First-principles data

Formula	Space group	Theory	Formation energy per atom [eV per atom]
cubic perovskite CsPbBr3	-	HSE06	-1.45
ScRhGa intermetallic	Pnma, #62	r2SCAN+SOC	-0.94
AuCu2Ag	P4/mmm	OFR2	0.01
chromium germanide Cr3Ge	Fm-3m, #225	MACE-MPA-0 (machine-learned potential)	0.06
YNiPb intermetallic	P63/mmc, #194	r2SCAN+rVV10	-0.48
lead cadmium tin selenide PbCd2SnSe4	Pmmm, #47	PBEsol	-0.45
yttrium silver sulfide YAgS2	C2/m, #12	PBEsol	-1.37
WMn2 intermetallic	Fd-3m, #227	MS2	0.03